Simulation summary

Calculations on F on O's site next to Hf on Y's site in cubic Y2O3 [Ia-3] (charge -2, spin 1, on the Y site with 6 O at a mean 2.28 Å, about C1 symmetry) with DD-PBE0 on HSE06 geometries yield a combined contribution of all fluorine atoms to the net spin magnetisation of 0.02 electrons, a combined contribution of all hafnium atoms to the net spin magnetisation of 0.14 electrons, a combined contribution of all oxygen atoms to the net spin magnetisation of 0.73 electrons and a combined contribution of all yttrium atoms to the net spin magnetisation of 1.11 electrons.
Calculations on a defect pair of nitrogen on the oxygen site and a fluorine-on-oxygen substitution in N2 O1 Si2 [Cmc21, No. 36] (+1 charge state, S = 1/2, symmetry close to Cs) with HSE06 yield a combined contribution of all fluorine atoms to the net spin magnetisation of 0.00 electrons, a combined contribution of all nitrogen atoms to the net spin magnetisation of 0.98 electrons, a combined contribution of all oxygen atoms to the net spin magnetisation of 0.01 electrons and a combined contribution of all silicon atoms to the net spin magnetisation of 0.01 electrons.
Calculations on a defect pair of interstitial fluorine and a fluorine-on-oxygen substitution in monoclinic ZrO2 [P21/c, No. 14] (charge state -1, total spin 1/2, O site with CN = 3 (avg. O–Zr 2.09 Å), point group ≈ C1) with HSE06 yield a combined contribution of all fluorine atoms to the net spin magnetisation of 0.03 electrons, a combined contribution of all oxygen atoms to the net spin magnetisation of 0.23 electrons and a combined contribution of all zirconium atoms to the net spin magnetisation of 0.73 electrons.
With PBEsol on HSE06 geometries, we obtain for a defect pair of interstitial fluorine and a molybdenum-on-indium substitution in bixbyite In2O3 [Ia-3, No. 206] (q = 0, S = 1, 6-coordinate In site, mean In–O distance 2.19 Å, near-C1 symmetry) a combined contribution of all fluorine atoms to the net spin magnetisation of 0.03 electrons, a combined contribution of all indium atoms to the net spin magnetisation of 0.18 electrons, a combined contribution of all molybdenum atoms to the net spin magnetisation of 1.35 electrons and a combined contribution of all oxygen atoms to the net spin magnetisation of 0.44 electrons.
With r2SCAN on HSE06 geometries, we obtain for a defect pair of a vacant magnesium site and a fluorine-on-oxygen substitution in Mg1 O1 (net charge +1, S = 1 spin state, roughly Cs-symmetric) (remark: HSE06, which gave the structure, may spread the hole too far) a combined contribution of all fluorine atoms to the net spin magnetisation of 0.00 electrons, a combined contribution of all magnesium atoms to the net spin magnetisation of -0.04 electrons and a combined contribution of all oxygen atoms to the net spin magnetisation of 2.04 electrons.
With PBEsol on HSE06 geometries, we obtain for a defect pair of interstitial fluorine and a scandium-on-gallium substitution in Ga1 N1 (0 charge state, S = 1/2, symmetry close to Cs) (remark: this charge is never the stable one) a combined contribution of all fluorine atoms to the net spin magnetisation of 0.09 electrons, a combined contribution of all gallium atoms to the net spin magnetisation of 0.01 electrons, a combined contribution of all nitrogen atoms to the net spin magnetisation of 0.91 electrons and a combined contribution of all scandium atoms to the net spin magnetisation of 0.00 electrons.
Calculations on a defect pair of a nitrogen-on-oxygen substitution and a fluorine-on-oxygen substitution in rutile GeO2 [P42/mnm, No. 136] (spin-1/2 center with charge +1 and roughly C_2v symmetry) with HSE06 yield a combined contribution of all fluorine atoms to the net spin magnetisation of 0.00 electrons, a combined contribution of all germanium atoms to the net spin magnetisation of -0.02 electrons, a combined contribution of all nitrogen atoms to the net spin magnetisation of 0.90 electrons and a combined contribution of all oxygen atoms to the net spin magnetisation of 0.13 electrons.
With r2SCAN on HSE06 geometries, we obtain for a defect pair of a nitrogen-on-oxygen substitution and a fluorine-on-oxygen substitution in ferroelectric orthorhombic HfO2 (charge state -1, total spin 1/2, O sites with CN = 3 (avg. O–Hf 2.10 Å) and CN = 4 (avg. 2.18 Å), point group ≈ C1) (remark: this charge is never the stable one; the electron may be partly the host's own) a combined contribution of all fluorine atoms to the net spin magnetisation of 0.01 electrons, a combined contribution of all hafnium atoms to the net spin magnetisation of 0.65 electrons, a combined contribution of all nitrogen atoms to the net spin magnetisation of 0.00 electrons and a combined contribution of all oxygen atoms to the net spin magnetisation of 0.35 electrons.
Calculations on a defect pair of a lithium-on-gallium substitution and a fluorine-on-oxygen substitution in beta-Ga2O3 [C2/m, No. 12] (charge +1, spin 1, on the Ga site with 4 O at a mean 1.84 Å and the O site with 3 Ga at a mean 1.91 Å, about Cs symmetry) with PBEsol on HSE06 geometries yield a combined contribution of all fluorine atoms to the net spin magnetisation of 0.00 electrons, a combined contribution of all gallium atoms to the net spin magnetisation of -0.03 electrons, a combined contribution of all lithium atoms to the net spin magnetisation of 0.00 electrons and a combined contribution of all oxygen atoms to the net spin magnetisation of 2.04 electrons.